Simulation summary

compound & system & functional & remark & result \\
\hline
α-cristobalite SiO$_2$(101) with 4.9 Q³ silanols/nm² & Hf atom (in C8H21HfN2O2; bonded to O and 2 N, and to 2 O of the surface) of the adsorbed product of the step O-Hf(NEtMe)3* + glycol → O-Hf(NEtMe)2(OCH2CH2OH)* + HNEtMe (earlier: Hf(NEtMe)4 binds at O-H and loses NEtMe as HNEtMe), adsorbate coverage of 0.61 per nm² & PBEsol ΔSCF on r2SCAN+rVV10 geometries & not checked against measurements; the product may have lower forms; less sure for a transition metal in a compound & Hf 4f7/2 XPS chemical shift vs. Hf bonded to 4 N in TEMAHf vapor 1.20 eV \\
bare, unpassivated ($\bar{1}$11) surface of the monoclinic polymorph of HfO$_2$ & surface Hf atom (bonded to 6 O, and to Cl of the adsorbate; 1.3 Å below the adsorbate-free surface's top heavy atom; one of 2 alike) beside reacted Cl2 (split into Cl (on O) and Cl (on Hf)), adsorbate coverage of 0.76 per nm² & PBEsol ΔSCF on r2SCAN+rVV10 geometries & its lab check passed, but had no case like this; other products may be lower; less sure for a transition metal in a compound & ΔE$_B$(Hf 4f7/2) relative to the substrate line 0.14 eV \\
Si(100)-(2×1) with every dimer capped by one OH and one H, the OH groups aligned on one side of the row & Hf atom (bonded to 4 Br, and to O of the surface) of intact adsorbed HfBr4, adsorbate coverage of 0.85 per nm² & PBEsol ΔSCF on r2SCAN+rVV10 geometries & not checked against measurements; less sure, as electrons probably drifted into a level that the hole pulls down; less sure for a transition metal in a compound & XPS chemical shift of Hf 4f7/2 vs. Hf bonded to 4 Br in HfBr$_4$(g) -2.07 eV \\
clean (0001) surface of ruthenium & Hf atom (bonded to 3 N and 5 C) of intact adsorbed HfCp(NMe2)3, adsorbate coverage of 0.99 per nm² & PBEsol ΔSCF on r2SCAN+rVV10 geometries & not checked against measurements; less sure for a transition metal in a compound & core-level Hf 4f7/2 binding-energy shift (relative to Hf bonded to 3 N and 5 C in gaseous HfCp(NMe2)3, after adding the adsorbate-free surface's work function) 0.60 eV \\
TiN(111), with a full layer of O in the places of the next N, and H on one O in three & Hf atom (bonded to 4 Br, and to O of the surface) of intact adsorbed HfBr4, coverage 1.08 per nm² & RPBE ΔSCF on r2SCAN+rVV10 geometries & not checked against measurements; an idealized termination; less sure for a transition metal in a compound & XPS chemical shift of Hf 4f7/2 vs. Hf bonded to 4 Br in HfBr$_4$(g) (adsorbate-free surface work function added) -3.55 eV \\
amorphous Al$_2$O$_3$ surface with OH at an areal density of 7.2 nm⁻² & Hf atom (bonded to 4 O, and to 3 O of the surface) of intact adsorbed Hf(OMe)4, adsorbate coverage of 0.90 per nm² & HSE06 ΔSCF on r2SCAN+rVV10 geometries & not checked against measurements; one small patch, and a learned potential made the glass; the surface is metastable, as it has a lower form; partly dissociated, with a bond stretched by over 18%; a bond of the surface opens; less sure for a transition metal in a compound & core-level Hf 4f7/2 binding-energy shift (relative to Hf bonded to 4 O in gaseous Hf(OMe)4) 0.21 eV \\